Simulation summary

r²SCAN+SOC predicts that a neutral W vacancy (site 1 of 7) in Ta3W13 in Amm2 (32-atom cell, Ta-rich) (remark: doubtful: it includes the strain energy of another functional's geometry) has a ΔEf of 4.1 eV.
r²SCAN+SOC gives a neutral vanadium vacancy (Vac_V) in ZnPd2V in P4/mmm, no. 123 (32 atoms per supercell, pure elements as reference) (remark: doubtful: it includes the strain energy of another functional's geometry) a ΔEf of 2.0 eV.
PBEsol+D3(BJ) predicts that a neutral Al vacancy (V_Al) (site 1 of 2) in SnAl2ZnO6 in R3, no. 146 (40 atoms per supercell, pure elements as reference) (remark: doubtful: it includes the strain energy of another functional's geometry) has a ΔEf of 12.0 eV.
LDA gives a neutral vanadium vacancy (Vac_V) in VBr2I in Cmcm, no. 63 (32 atoms per supercell, pure elements as reference) (remark: doubtful: it includes the strain energy of another functional's geometry) a ΔEf of 2.5 eV.
PET-MAD-S 1.6 (machine-learned potential) predicts that a neutral Mg vacancy (V_Mg) in Au4ScMg2Sr in R-3m, no. 166 (32 atoms per supercell, pure elements as reference) has a ΔEf of 1.6 eV.
HSE06 predicts that a neutral Mg-on-In antisite in MgCu2In in P63/mmc (32-atom cell, from the pure elements) (remark: doubtful: it includes the strain energy of another functional's geometry) has a ΔEf of 0.2 eV.
r²SCAN predicts that a neutral Ga-on-Rh antisite (6-fold site) in Rh5GaS8 in F222 (28-atom cell, from the pure elements) has a ΔEf of -0.5 eV.
r²SCAN predicts that neutral Zn on the Sb site (Zn_Sb) in BiZn2SbO6 in R-3, no. 148 (40 atoms per supercell, pure elements as reference) has a ΔEf of 4.0 eV.
r²SCAN predicts that neutral Fe on the Ge site (Fe_Ge) in Fe6BGe2 in P-62m, no. 189 (27 atoms per supercell, pure elements as reference) (remark: doubtful: it includes the strain energy of another functional's geometry) has a ΔEf of 0.7 eV.
MACE-MPA-0 (machine-learned potential) gives a neutral Pd vacancy (V_Pd) (next to 2 As) in Pd8PtAs2 in P-1, no. 2 (33 atoms per supercell, pure elements as reference) a ΔEf of 0.9 eV.
r²SCAN+D3(BJ) gives a neutral Pt vacancy in VPt2S4Te2 in P-1 (36-atom cell, from the pure elements) a ΔEf of 3.7 eV.
LDA predicts that a neutral Mg vacancy (V_Mg) (site 3 of 3) in GaIn4Mg5 in P4/mmm, no. 123 (40 atoms per supercell, pure elements as reference) (remark: doubtful: it includes the strain energy of another functional's geometry) has a ΔEf of 0.7 eV.
mBEEF gives a neutral Ti vacancy (V_Ti) in TiZr2Ge2 in P4/mbm, no. 127 (30 atoms per supercell, pure elements as reference) (remark: doubtful: it includes the strain energy of another functional's geometry) a ΔEf of 2.5 eV.
TM gives the neutral O interstitial (O_i) in Al3NiPtCoZr3 in P3, no. 143 (27 atoms per supercell, pure elements as reference) (remark: doubtful: it includes the strain energy of another functional's geometry) a ΔEf of -2.2 eV.
PBEsol gives a neutral Li vacancy (V_Li) (6-fold site) in Bi2SrLi4 in R-3m, no. 166 (49 atoms per supercell, pure elements as reference) a ΔEf of 1.2 eV.
TM gives the neutral Cu interstitial (Cu_i) in Al2GaP2As in Cm, no. 8 (36 atoms per supercell, pure elements as reference) (remark: doubtful: it includes the strain energy of another functional's geometry) a ΔEf of 1.8 eV.
r²SCAN gives a neutral Hf vacancy (V_Hf) (6-fold site) in Al2Ti3Hf2C3 in R3m, no. 160 (40 atoms per supercell, pure elements as reference) a ΔEf of 7.6 eV.
r²SCAN+D4 predicts that a neutral Se vacancy (V_Se) in CuSeO4 in C2/c, no. 15 (36 atoms per supercell, pure elements as reference) (remark: doubtful: it includes the strain energy of another functional's geometry) has a ΔEf of 5.2 eV.
PBEsol gives the neutral He interstitial (He_i) in InAgRbCl6 in C2, no. 5 (27 atoms per supercell, pure elements as reference) a ΔEf of 0.1 eV.
r²SCAN+SOC predicts that a neutral Si vacancy (next to 3 Co, 4 Hf, 1 Si and 1 Zr) in Hf2ZrCo2Si3 in Cmcm (48-atom cell, from the pure elements) has a ΔEf of 3.3 eV.
PET-OMat-S (machine-learned potential) predicts that a neutral Ag vacancy (V_Ag) in SnAg2SiTe4 in Fmm2, no. 42 (32 atoms per supercell, pure elements as reference) has a ΔEf of 0.2 eV.
HSE06 gives a neutral Mg vacancy (V_Mg) (13-fold site) in PtRh2Mg5 in Pbam, no. 55 (32 atoms per supercell, pure elements as reference) (remark: doubtful: it includes the strain energy of another functional's geometry) a ΔEf of 2.3 eV.
HSE06 predicts that neutral Ti on the Co site (Ti_Co) in Co3Ti7 in P63mc, no. 186 (Ti-rich limit, 40-atom supercell) (remark: doubtful: it includes the strain energy of another functional's geometry) has a ΔEf of 1.0 eV.
HSE06 gives a neutral Ac vacancy (V_Ac) in FeAcNaH6 in P3m1, no. 156 (54 atoms per supercell, pure elements as reference) (remark: doubtful: it includes the strain energy of another functional's geometry) a ΔEf of 4.9 eV.
PBEsol predicts that neutral Te on the Sc site (Te_Sc) (13-fold site) in CoSc6Te2 in P-62m, no. 189 (27 atoms per supercell, pure elements as reference) has a ΔEf of 0.0 eV.
PET-OMat-S (machine-learned potential) gives a neutral S vacancy (V_S) (site 6 of 6) in SnMo3S6Se2 in P3m1, no. 156 (36 atoms per supercell, pure elements as reference) (remark: doubtful: it includes the strain energy of another functional's geometry) a ΔEf of 3.1 eV.
r²SCAN predicts that a neutral P vacancy (V_P) (site 4 of 4) in Al2Ga5P4Sb3 in Cm, no. 8 (42 atoms per supercell, pure elements as reference) (remark: doubtful) has a ΔEf of 3.2 eV.
PBEsol predicts that a neutral Ag vacancy (V_Ag) in Ag2Au9Pd in P4/mmm, no. 123 (24 atoms per supercell, pure elements as reference) has a ΔEf of 0.8 eV.
vdW-DF2 gives a neutral native Hg interstitial (Hg_i) in β-Hg (32 atoms per supercell, pure elements as reference) (remark: doubtful: it includes the strain energy of another functional's geometry) a ΔEf of 3.5 eV.
rev-vdW-DF2 predicts that a neutral Cu vacancy (V_Cu) (site 3 of 5) in BiSn5Cu5Au in P1, no. 1 (24 atoms per supercell, pure elements as reference) (remark: doubtful: it includes the strain energy of another functional's geometry) has a ΔEf of 0.2 eV.
MACE-MPA-0 (machine-learned potential) predicts that the neutral H interstitial (H_i) in Ir3Ca2Si in R-3m, no. 166 (24 atoms per supercell, pure elements as reference) has a ΔEf of -0.2 eV.
r²SCAN predicts that a neutral Co vacancy (V_Co) (10-fold site) in Co6CaSb4 in P-6m2, no. 187 (33 atoms per supercell, pure elements as reference) has a ΔEf of -0.2 eV.